Calculated properties

Calculations on AgAuCu2Co2Sn2 in Pmmm (2 + 2 superlattice) with GGA-PBEsol yield a density of states N(E) averaged over approximately EF ± 0.4 eV of 0.658 states/eV per atom, a spin polarization near EF of -10.63 % and a maximum spin magnetic moment on a single atom of 0.308 μ_B.